Calculated properties

When In5GaAl2O12 in P1 ((100) biaxial strain, ε = +3%) is calculated with PBEsol (remark: without LO-TO splitting), the highest zone-center phonon is 686 cm-1.
We ran PET-MAD-S 1.6 (machine-learned potential) on W3Te4 in P63/m (remark: without LO-TO splitting) and found that its highest zone-center phonon is 208 cm-1.
When H4SnNCl3 in R3 (at a pressure of 1.5 GPa) is calculated with LDA (remark: without LO-TO splitting), the highest zone-center phonon is 3264 cm-1.
We ran BLYP on HfTaIn4 in P4/mmm (remark: without LO-TO splitting) and found that its highest zone-center phonon is 153 cm-1.
When WNb5C6 in P-6m2 is calculated with PBEsol (remark: without LO-TO splitting), the highest zone-center phonon is 706 cm-1.
When Hf2TaSe2Te4 in P3m1 is calculated with r2SCAN+rVV10 (remark: without LO-TO splitting), the highest zone-center phonon is 222 cm-1.
When Cu3Au-type Ni3Sn (-0.8% axial strain in the [001] direction) is calculated with PET-OMAD-S (machine-learned potential) (remark: without LO-TO splitting), the highest zone-center phonon is 261 cm-1.
When CaAlAs in I4/mmm is calculated with r2SCAN (remark: without LO-TO splitting), the highest zone-center phonon is 262 cm-1.
When In6ZnGeN8 in P-42m is calculated with r2SCAN (remark: without LO-TO splitting), the highest zone-center phonon is 672 cm-1.
We ran PET-OMAD-S (machine-learned potential) on Pb7S5Se2 in R-3m (remark: without LO-TO splitting) and found that its highest zone-center phonon is 216 cm-1.
When Sn2PAs in R3m is calculated with PET-MAD-S 1.6+D3(BJ) (machine-learned potential) (remark: without LO-TO splitting), the highest zone-center phonon is 368 cm-1.
We ran r2SCAN on NiCuTe in F-43m (at a pressure of 5 GPa) (remark: without LO-TO splitting) and found that its highest zone-center phonon is 237 cm-1.
When Ba2ZrSnO6 in P4/mmm is calculated with rigid-ion Morse (force field) (remark: without LO-TO splitting), the highest zone-center phonon is 846 cm-1.
When Ga3AlPAs3 in P3m1 ((0001) biaxial strain, ε = -2%) is calculated with GFN1-xTB (tight binding) (remark: without LO-TO splitting), the highest zone-center phonon is 351 cm-1.
We ran PBEsol on rhombohedral double perovskite Ba2BiTaO6 (at a pressure of 20 GPa) (remark: without LO-TO splitting) and found that its highest zone-center phonon is 859 cm-1.
When Cs2SrOsO6 in Fm-3m is calculated with PBEsol (remark: without LO-TO splitting), the highest zone-center phonon is 814 cm-1.
We ran PBEsol on NbCoMo4 in Cmm2 (on the lattice of NbWMo4) (remark: without LO-TO splitting) and found that its highest zone-center phonon is 222 cm-1.
We ran r2SCAN on NaCl-type BaTe ((001) biaxial strain, ε = +1.5%) (remark: without LO-TO splitting) and found that its highest zone-center phonon is 98 cm-1.
When Ti4InMgC2 in P-6m2 is calculated with PET-MAD-S 1.6 (machine-learned potential) (remark: without LO-TO splitting), the highest zone-center phonon is 623 cm-1.
When CaTiGa in P4/nmm is calculated with HSE06 (remark: without LO-TO splitting), the highest zone-center phonon is 257 cm-1.
When FrTl2NbS4 in I-42m (-0.8% axial strain in the [110] direction) is calculated with PBEsol (remark: without LO-TO splitting), the highest zone-center phonon is 420 cm-1.
We ran MACE-MPA-0 (machine-learned potential) on Nb3Co2In3 in P-62m (remark: without LO-TO splitting) and found that its highest zone-center phonon is 174 cm-1.
We ran r2SCAN on Y2CN2O2 in P63/mmc (+2.25% axial strain in the [0001] direction) (remark: without LO-TO splitting) and found that its highest zone-center phonon is 2214 cm-1.
We ran LDA on AgBiOSe in P4/nmm (+3% (110) biaxial strain, out-of-plane dimension fixed) (remark: without LO-TO splitting) and found that its highest zone-center phonon is 402 cm-1.